DFT results

1. LaNi6Cu6 (C2/m), Co substituting for Ni (12-fold site), 1 in 12: DFT (LDA) (remark: doubtful) total magnetic moment per cell 1.304 Bohr magnetons
2. SiO$_2$ (P1, #1), niobium atom occupying a silicon lattice site (site 2 of 4), with 12.5% niobium: GW (G0W0 from r2SCAN) theoretical energy gap between occupied and unoccupied states 4.333 eV
3. Ag$_2$PbGeS$_4$ (Ama2, #40), bromine atom occupying a sulfur lattice site (site 3 of 3), with 12.5% bromine: DFT-r2SCAN average nearest-neighbor distance at the 3-coordinate dopant site 2.943 Å, relative change in mean atomic volume 5.783 %
4. TeSeO$_4$ (Cc, #9): DFT-HSE06 theoretical largest spacing between adjacent energy levels near the Fermi level 4.267 eV, theoretical energy gap between occupied and unoccupied states 4.267 eV
5. Ba$_2$ScP$_2$ (C2/c, #15), selenium atom occupying a phosphorus lattice site, site fraction 1/12: DFT-r2SCAN length of lattice vector a 9.681 Å, cell parameter along the b axis 13.08 Å, c lattice constant 6.580 Å, average nearest-neighbor distance at the 2-coordinate dopant site 2.708 Å, relative change in mean atomic volume 0.215 %
6. Fe2Ni3Cu (P4/mmm), (110) surface, 7.0 Å film: DFT-HSE06 theoretical E$_{gap}$ 0.00 eV
7. ScIrGa$_2$ (P2$_1$/m, #11), (001) surface, 4.8 Å thick film: DFT-PBEsol mean density of states in a window of roughly ±0.2 eV centred on E$_F$ 0.661 states/eV per atom
8. Cu$_{12}$Al$_3$Sn (P$\bar{6}$m2, #187): PET-OMat-S (machine-learned potential) formation energy -0.13 eV atom⁻¹